Computed values

C₂₄H₁₂Cl₄N₄O₂S₈ (P1̄), at p = 1 GPa / r2SCAN+D3(BJ) / maximum distance from O to its first-shell neighbors 1.254 angstrom / ΔV/V -5.464 %
Cd₂Ge₃O₈ (C2/m), uniaxial [100] strain of +1.2% / r²SCAN / maximum distance from O to its first-shell neighbors 2.021 angstrom / strain averaged over the two transverse directions -0.342 %
orthorhombic-I zirconium oxide / r²SCAN / maximum distance from O to its first-shell neighbors 2.233 angstrom
P₄SeO₇ (P1̄), at p = 4 GPa / rev-vdW-DF2 / maximum distance from O to its first-shell neighbors 1.720 angstrom / ΔV/V -15.45 %
C₁₁H₁₃ClN₂O (P1̄) / HSE06+D3 / maximum distance from O to its first-shell neighbors 1.004 angstrom
C₁₆H₆N₄O₄ (P2₁), at p = 4.5 GPa / r2SCAN+D3(BJ) / maximum distance from O to its first-shell neighbors 1.228 angstrom / ΔV/V -15.25 %
carbon dioxide phase III, at p = 4 GPa / HSE06+D3 / maximum distance from O to its first-shell neighbors 1.160 angstrom / ΔV/V -21.97 %
triclinic copper(II) tungstate / r²SCAN / maximum distance from O to its first-shell neighbors 2.047 angstrom
SrSnO3 (Imma), -1% biaxial strain in the (100) plane / HSE / maximum distance from O to its first-shell neighbors 2.050 angstrom / (100) out-of-plane strain 0.689 %
selenium(IV) oxide (P2₁2₁2₁), at p = 3 GPa / HSE06+D3 / maximum distance from O to its first-shell neighbors 1.839 angstrom / ΔV/V -11.29 %
CaGe₄O₉ (C2), (010) plane strained biaxially by +0.5% / r²SCAN / maximum distance from O to its first-shell neighbors 1.922 angstrom / (010) out-of-plane strain -0.475 %
ordered Hf₀.₂₅Ti₀.₇₅O₂ (Immm), uniaxial [100] strain of +1.6% / HSE / maximum distance from O to its first-shell neighbors 2.075 angstrom / strain averaged over the two transverse directions -0.532 %
C₅H₁₆N₂O₁₀P₂ (P1̄), at p = 0.5 GPa / rVV10 / maximum distance from O to its first-shell neighbors 1.706 angstrom / ΔV/V -1.763 %
C4H8N10O8 (P-1), at 6 GPa / r2SCAN+D3(BJ) / maximum distance from O to its first-shell neighbors 1.344 angstrom / ΔV/V -16.02 %
La2TaNbO8 (C2), -1.6% biaxial strain in the (100) plane / HSE / maximum distance from O to its first-shell neighbors 1.938 angstrom
SiGe₅O₁₂ (Cm), at p = 4.5 GPa / r²SCAN / maximum distance from O to its first-shell neighbors 1.765 angstrom / ΔV/V -9.840 %